Within r2SCAN-D4//ωB97X-D3(BJ), the ligand-exchange pathway from NbBr₅ + Al(CH₃)₃ to Nb(CH₃)Br₄ + Al(CH₃)₂Br in the gas phase (remark: not checked against measurements) is found to have an enthalpy change from reactants to products at 298 K of -42.6 kJ mol⁻¹.

the gas-phase reaction Al(iPr-amd)I2 → AlI2 + iPr-amd (iPr-amd: N,N'-diisopropylacetamidinate) was studied in PBE0-D3(BJ) (remark: not checked against measurements), where its molar enthalpy of reaction at 298 K equals 496.5 kJ mol⁻¹ and its ΔrS at 298 K, 1 bar equals 210 J/(mol K).

Within PBE0-D3(BJ)//ωB97X-D3(BJ), the ligand-exchange pathway from TiI₄ + SiH₂Cl₂ to TiClI₃ + SiH₂ClI in the gas phase (remark: not checked against measurements) is found to have an enthalpy change from reactants to products at 298 K of 6.0 kJ mol⁻¹.

the gas-phase reaction TiCl4 + H2S → TiCl3(SH) + HCl was studied in CCSD(T)//PBE0-D3(BJ) (remark: not checked against measurements), where its reaction enthalpy change, ΔH_rxn (298 K) equals 50.8 kJ mol⁻¹.

the gas-phase insertion Pt(MeCp)(CH3)3 + SiH2 → Pt(SiH2CH3)(MeCp)(CH3)2 was studied in r2SCAN-D4//ωB97X-D3(BJ) (remark: the same calculation in ωB97M-V missed its lab check on transition metals' reaction enthalpies), where its enthalpy change from reactants to products at 298 K equals -364.9 kJ mol⁻¹.

Within rev-vdW-DF2//PBE0-D3(BJ), the gas-phase reaction CH3N(CH3)CHCH2 → HN(CH3)2 + C2H2 (remark: not checked against measurements) is found to have a molar enthalpy of reaction at 298 K of 180.5 kJ mol⁻¹.

TaF₅ + Si₂H₆ → Ta(SiH₃)F₄ + SiH₃F (silylation, gas phase) was studied in PW6B95-D3(BJ)//ωB97X-D3(BJ) (remark: not checked against measurements), where its enthalpy change from reactants to products at 298 K equals 45.1 kJ mol⁻¹.

Within PBE0-D3(BJ)//ωB97X-D3(BJ), the gas-phase ligand-exchange reaction TiCl₄ + SiH₃N(CH₃)₂ → Ti(N(CH₃)₂)Cl₃ + SiH₃Cl (remark: not checked against measurements) is found to have an enthalpy change from reactants to products at 298 K of -14.6 kJ mol⁻¹.

Within rev-vdW-DF2//PBE0-D3(BJ), the gas-phase reaction Al(CH3CH(CH2)CH3)2(hfac) → Al(CH3CH(CH2)CH3)2 + hfac (hfac: hexafluoroacetylacetonate) (remark: not checked against measurements) is found to have a molar enthalpy of reaction at 298 K of 560.9 kJ mol⁻¹.

the gas-phase reaction HF → F + H was studied in RPBE//PBE0-D3(BJ) (remark: not checked against measurements), where its molar enthalpy of reaction at 298 K equals 553.2 kJ mol⁻¹.

Within ωB97M-V//PBE0-D3(BJ), the gas-phase reaction Ir(MeCp)(cod) → IrH(cod) + cyclo[C(CH2)CHCHCHCH] (cod: 1,5-cyclooctadiene) (remark: not checked against measurements) is found to have a molar enthalpy of reaction at 298 K of 371.0 kJ mol⁻¹.

the gas-phase reaction BCl₃ + NH₃ → BCl₂NH₂ + HCl was studied in PBE0-D3(BJ)//ωB97X-D3(BJ), where its enthalpy change from reactants to products at 298 K equals -52.5 kJ mol⁻¹.

the gas-phase reaction Al(CH3)2Cp → Al(CH3)2 + Cp was studied in r2SCAN-D4//PBE0-D3(BJ) (remark: not checked against measurements), where its molar enthalpy of reaction at 298 K equals 318.4 kJ mol⁻¹.

the gas-phase reaction Mo(O)HBr2 → MoOBr + HBr was studied in ωB97M(2)//PBE0-D3(BJ) (remark: not checked against measurements), where its reaction enthalpy change, ΔH_rxn (298 K) equals 258.3 kJ mol⁻¹.

Within CCSD(T)//PBE0-D3(BJ), the gas-phase reaction SiMe2(OMe)2 + H2O → SiMe(OH)(OMe)2 + CH4 is found to have a reaction enthalpy change, ΔH_rxn (298 K) of -114.2 kJ mol⁻¹.

the gas-phase reaction Al(N(CH3)2)2(MeCp) → Al(N(CH3)2)(MeCp) + N(CH3)2 was studied in rev-vdW-DF2//PBE0-D3(BJ) (remark: not checked against measurements), where its molar enthalpy of reaction at 298 K equals 327.0 kJ mol⁻¹.

the gas-phase reaction GeH4 + H2S → GeH3(SH) + H2 was studied in r2SCAN-D4//PBE0-D3(BJ) (remark: not checked against measurements), where its reaction enthalpy change, ΔH_rxn (298 K) equals -26.7 kJ mol⁻¹.

the MoBr₃ + CH₃Br abstraction channel of the gas-phase MoBr₄ + CH₃ reaction was studied in PBE0-D3(BJ)//ωB97X-D3(BJ) (remark: the same calculation in ωB97M-V missed its lab check on transition metals' reaction enthalpies), where its enthalpy change from reactants to products at 298 K equals -11.5 kJ mol⁻¹.

the gas-phase reaction Al(MeCp)Cl2 → Al(MeCp)Cl + Cl was studied in ωB97M(2)//PBE0-D3(BJ) (remark: not checked against measurements), where its molar enthalpy of reaction at 298 K equals 473.1 kJ mol⁻¹.

the gas-phase reaction Al(CH3)ClF → AlCl + CH3F was studied in ωB97M-V//PBE0-D3(BJ) (remark: not checked against measurements), where its molar enthalpy of reaction at 298 K equals 331.6 kJ mol⁻¹.

Within ωB97M(2)//PBE0-D3(BJ), the gas-phase reaction Ge(dmamp)2 + H2O → Ge(OH)(dmamp) + Hdmamp (dmamp: 1-dimethylamino-2-methyl-2-propoxo) (remark: not checked against measurements) is found to have a reaction enthalpy change, ΔH_rxn (298 K) of 19.3 kJ mol⁻¹.

the gas-phase abstraction Ru(PhEt)(chd) + CH3 → Ru(cyclo[CH2CHCHCHCHCH])(PhEt) + CH4 (PhEt: ethylbenzene, chd: 1,3-cyclohexadiene) was studied in PBE0-D3(BJ)//ωB97X-D3(BJ) (remark: the same calculation in ωB97M-V missed its lab check on transition metals' reaction enthalpies), where its enthalpy change from reactants to products at 298 K equals -78.0 kJ mol⁻¹.

Within r2SCAN+rVV10//PBE0-D3(BJ), the gas-phase reaction WBr4 → WBr3 + Br (remark: not checked against measurements) is found to have a molar enthalpy of reaction at 298 K of 334.2 kJ mol⁻¹.

Within ωB97M(2)//PBE0-D3(BJ), the gas-phase reaction SnH3(NEt2) → SnH2 + HNEt2 (remark: not checked against measurements) is found to have a reaction enthalpy change, ΔH_rxn (298 K) of 66.6 kJ mol⁻¹.

the gas-phase reaction Si(CH3)2(N(CH3)2)2 + SiCl(OSiH3)3 → SiCl(CH3)2(N(CH3)2) + Si(OSiH3)3(N(CH3)2) (second reactant: a molecular model of a chloride; surface modeled: silica) was studied in PW6B95-D3(BJ)//ωB97X-D3(BJ) (remark: not checked against measurements), where its enthalpy change from reactants to products at 298 K equals -27.1 kJ mol⁻¹.

Within PW6B95-D3(BJ)//ωB97X-D3(BJ), the gas-phase ligand exchange RhCl(PF3)2 + Si2H6 → RhH(PF3)2 + SiH3SiH2Cl (remark: not checked against measurements) is found to have an enthalpy change from reactants to products at 298 K of 10.9 kJ mol⁻¹.

the gas-phase reaction AlH2I → AlH + HI was studied in PBE0-D3(BJ) (remark: not checked against measurements), where its reaction enthalpy change, ΔH_rxn (298 K) equals 268.3 kJ mol⁻¹ and its molar reaction entropy Δ_rS_m at 298 K and 1 bar equals 121 J/(mol K).

Within PBE0-D3(BJ), the gas-phase reaction In(OtBu)3 + H2S → In(OtBu)2(SH) + tBuOH (remark: not checked against measurements) is found to have a reaction enthalpy change, ΔH_rxn (298 K) of -60.6 kJ mol⁻¹ and a molar reaction entropy Δ_rS_m at 298 K and 1 bar of 40 J/(mol K).

Within CCSD(T)//ωB97X-D3(BJ), the ligand-exchange pathway from In(CH₃)₃ + AlH₃ to InH(CH₃)₂ + AlH₂(CH₃) in the gas phase (remark: not checked against measurements) is found to have an enthalpy change from reactants to products at 298 K of -18.5 kJ mol⁻¹.

the gas-phase reaction cyclo[C(CH2CH3)CH2CH2CH2CH] → cyclo[C(CH2CH3)CH2CH2CHCH] + H was studied in r2SCAN-D4//PBE0-D3(BJ) (remark: not checked against measurements), where its molar enthalpy of reaction at 298 K equals 322.6 kJ mol⁻¹.

Within r2SCAN-D4//ωB97X-D3(BJ), the insertion reaction SiCl₄ + SiCl₂ → Si₂Cl₆ in the gas phase is found to have an enthalpy change from reactants to products at 298 K of -156.9 kJ mol⁻¹.

Within PBE0-D3(BJ), the gas-phase reaction Ga(iBu)3 → GaH(iBu)2 + Me2C=CH2 (remark: not checked against measurements) is found to have a reaction enthalpy change, ΔH_rxn (298 K) of 105.1 kJ mol⁻¹ and a molar reaction entropy Δ_rS_m at 298 K and 1 bar of 193 J/(mol K).